Calculated properties

1. glassy MgSiO$_{3}$, reaction Mg-O + HF → Mg-F + H-O of one molecule with one Mg-O bond, at one 2.03 Å bond picked for a low transition state, with the attacked Mg bonded to 5 O, and the leaving O to 1 Si and 2 Mg at angles of 132° and 134° to the bond, before the molecule comes: r2SCAN+rVV10 (remark: a learned potential made the glass) Bader charge on Mg at the site of attack 1.71 e, atoms-in-molecules (AIM) net charge of the leaving oxygen -1.64 e